Computed values

At the DFT-r2SCAN level, Ba$_2$CuSi$_2$O$_7$ [P$\bar{4}$2$_1$m, No. 113] shows a formation energy of -2.81 eV per atom.
According to r²SCAN+rVV10, Cs3P2Br9 [R3m] has a formation energy of -1.13 eV per atom.
According to DFT-PBE, CaAgAs [P4/nmm, No. 129] has a formation energy of -0.74 eV per atom.
According to DFT-r2SCAN, Na$_2$PdS$_2$ [Immm, No. 71] (ISPIN = 1) has a formation energy of -0.98 eV per atom.
According to DFT-PBE, Ti$_4$N$_5$ [I4/m, No. 87] has a formation energy of -1.48 eV per atom.
According to DFT-PBE, Zr$_7$As$_3$ [P6$_3$mc, No. 186] (ISPIN = 1) has a formation energy of -0.79 eV per atom.
According to DFT-PBEsol, Ni$_2$BeSi [P2$_1$, No. 4] has a formation energy of -0.59 eV per atom.
At the DFT-r2SCAN level, PdBi [R3, No. 146] shows a formation energy of -0.20 eV per atom.
According to DFT-r2SCAN, hexagonal MnNiGe [P63/mmc] has a formation energy of -0.29 eV per atom.
According to DFT-r2SCAN, AlVO4 [P-1] (no spin) has a formation energy of -2.80 eV per atom.
At the DFT-r2SCAN level, Zr$_8$H$_9$ [Fm$\bar{3}$m, No. 225] shows a formation energy of -0.43 eV per atom.
According to DFT-PBE, BaCdO$_2$ [I$\bar{4}$2d, No. 122] has a formation energy of -1.75 eV per atom.
At the DFT-r2SCAN level, LaSi$_2$ [P6/mmm, No. 191] shows a formation energy of -0.67 eV per atom. As measured, LaSi2 (I41/amd) has a formation enthalpy of -44.4 kcal/mol (298 K).
At the DFT-PBE level, Sc3CoNi2Sb3 [I-4m2] shows a formation energy of -0.82 eV per atom.
According to DFT-r2SCAN, Hf3Ni2PtAl3 [P-62m] has a formation energy of -0.82 eV per atom.
At the r²SCAN+U level, Cu$_3$Fe$_4$ThO$_{12}$ [Im$\bar{3}$, No. 204] shows a formation energy of -1.72 eV per atom.
According to r²SCAN+rVV10, Rb$_2$PtS$_2$ [Immm, No. 71] has a formation energy of -1.10 eV per atom.
At the DFT-r2SCAN level, LuMoO$_4$(OH) [P2$_1$/c, No. 14] shows a formation energy of -2.56 eV per atom.
According to DFT-PBE, YRhPtSi$_2$ [P4/nmm, No. 129] has a formation energy of -1.12 eV per atom.
At the DFT-r2SCAN level, MgMn$_2$Ga$_4$ [P4/mbm, No. 127] shows a formation energy of -0.08 eV per atom.
At the r²SCAN+U level, Mn2CrVO8 [Immm] shows a formation energy of -2.07 eV per atom.
At the DFT-r2SCAN level, W$_4$FeCoB$_4$ [P4/mnc, No. 128] shows a formation energy of -0.35 eV per atom.
At the DFT-r2SCAN level, CuMg$_4$Ni$_2$O$_8$ [P$\bar{1}$, No. 2] shows a formation energy of -2.03 eV per atom.
At the DFT-PBE level, TlFe2S3 [Cmcm] shows a formation energy of -0.48 eV per atom.